Simulation summary

Formula, System, Method, Remark, Sb IAO charge (ground state) [e]
SiO2 on Si3N4, added Sb atom (bonded to 3 N at 2.00 to 2.07 Å; 6.7 Å into the amorphous Si3N4 from the interface) at a Si dangling bond (backed by three N) with Sb in place of the Si (charge +1; spin moment 1 μB; 6.7 Å into the amorphous Si3N4 from the interface) in a stack, HSE06, one small model of the interface, 1.47